First-principles data

At the HSEsol+SOC level, rhombohedral Sc4Ag2PdAl (space group R-3m) shows a calculated E_gap of 0.00 eV.
According to DFT-r2SCAN, tetragonal RbCuWO4 (space group I-4) (under biaxial strain of +3% in the (001) plane, other dimensions fixed) has a calculated E_gap of 1.75 eV.
According to DFT-HSE06, PbCd3S4 (space group Pm) has a calculated E_gap of 1.68 eV.
At the LAK level, tetragonal LaAg2BiO2Se2 (space group P4mm) shows a calculated E_gap of 0.81 eV.
According to DFT-HSE06, monoclinic ordered YTa0.75Nb0.25O4 (space group C2) (lattice fixed to that of Sc4Ta3NbO16) has a calculated E_gap of 4.91 eV.
According to DFT-PBEsol, AgMnInTe3 (space group Cm) (spins up-up-down) has a calculated E_gap of 0.42 eV.
At the DFT-r2SCAN level, K2NiF4-type Ba2SnO4 shows a calculated E_gap of 3.42 eV.
At the HSE12 level, orthorhombic NbGe2 (space group Pnma) shows a calculated E_gap of 0.00 eV. Experiment gives NbGe2 (CrSi2 type, P6222) a band gap of 0 eV (metallic, no gap).
At the DFT-HSE06 level, tetragonal Cs2AgCuBr6 (space group I4/mmm) (+3% equibiaxial strain in (001)) (remark: doubtful) shows a calculated E_gap of 0.52 eV.
At the HSE12s level, cubic CoPtPdCu (space group F-43m) shows a calculated E_gap of 0.00 eV.
According to r²SCAN+D3(BJ), monoclinic AgI4 (space group C2/m) has a calculated E_gap of 0.00 eV.
At the HSE06@PBE level, rock-salt NaF (space group Fm-3m) (-1.6% biaxial strain in the (001) plane) shows a calculated E_gap of 8.66 eV. Experimentally, unstrained NaF (Fm-3m) has a band gap of 11.5 eV (approximate).
According to B3PW91, tetragonal Be2Cd3SSe4 (space group I-4m2) (+3% equibiaxial strain in (001)) has a calculated E_gap of 2.36 eV.
According to DFT-PBEsol, IrNi3Co6Al2 (space group P3m1) (on the lattice of IrNi3Ag6Al2) has a calculated E_gap of 0.00 eV.
At the DSH level, monoclinic Ir2SbAsS2 (space group P2_1) shows a calculated E_gap of 1.98 eV.
At the DFT-r2SCAN level, trigonal Ti3TaAl2N2 (space group P-3m1) (uniaxially strained by -1% along [11-20]) shows a calculated E_gap of 0.00 eV.